Calculated properties

## BiCuSeO (P4/nmm, No. 129), -1% biaxial strain in the (110) plane
r2SCAN meta-GGA results
remark: doubtful
harmonic mean of the directional hole effective masses: 0.483 mₑ
expt.: BiCuSeO (P4/nmm): hole mass = 0.8 m_e (polycrystal, 298 K, density-of-states, undoped, single parabolic band analysis with acoustic phonon scattering, Seebeck and carrier concentration)

## BiSbO4 (Cmmm)
WC results
harmonic mean of the directional hole effective masses: 0.694 mₑ

## PbZnSSe (P3m1, No. 156)
DFT-LDA results
harmonic mean of the directional hole effective masses: 0.637 mₑ

## brannerite-type ZnV2O6 (C2/m, No. 12), -3.6% uniaxial strain along [010]
r2SCAN meta-GGA results
harmonic mean of the directional hole effective masses: 1.454 mₑ

## PbB2SnO6 (R-3)
GGA-PBEsol results
harmonic mean of the directional hole effective masses: 1.807 mₑ

## InGaAl4N6 (P3m1, No. 156)
GGA-PBEsol results
harmonic mean of the directional hole effective masses: 0.760 mₑ

## Li5Cl4Br (I4/mmm, No. 139), at 16 GPa
r²SCAN+rVV10 results
harmonic mean of the directional hole effective masses: 0.754 mₑ

## La2YAl3O9 (Cmmm)
optB88-vdW results
harmonic mean of the directional hole effective masses: 0.862 mₑ

## H2CdGeO4 (Pm, No. 6), -1% biaxial strain in the (001) plane
PBE+D3(BJ) results
harmonic mean of the directional hole effective masses: 1.490 mₑ

## LiGaSiO4 (C2/m)
r2SCAN meta-GGA results
remark: doubtful
harmonic mean of the directional hole effective masses: 1.762 mₑ

## TiSi2O6 (C2, No. 5), -2% biaxial strain in the (001) plane
GGA-PBE results
harmonic mean of the directional hole effective masses: 2.644 mₑ
strain energy per atom: 2.826 meV per atom
mean in-plane stress (negative in compression): -1.300 GPa

## Sr2CaF6 (Immm, No. 71)
GGA-PBEsol results
remark: doubtful
harmonic mean of the directional hole effective masses: 2.381 mₑ

## GeSiO4 (P63, No. 173)
GGA-PBEsol results
harmonic mean of the directional hole effective masses: 2.140 mₑ

## 4H-GeC (P63mc), +2% biaxial strain in the (0001) plane, other dimensions held
r2SCAN meta-GGA results
harmonic mean of the directional hole effective masses: 0.370 mₑ
strain energy per atom: 14.36 meV per atom
mean in-plane stress (negative in compression): 9.329 GPa

## Mg2SnGeN4 (Pc)
GGA-PBEsol results
harmonic mean of the directional hole effective masses: 0.487 mₑ

## CsFeS2 (Immm)
GGA-PBE results
remark: doubtful: it relaxed to a cell whose proportions differ from the given one's by over 8%
harmonic mean of the directional hole effective masses: 1.890 mₑ
maximum spin magnetic moment on a single atom: 2.687 μ_B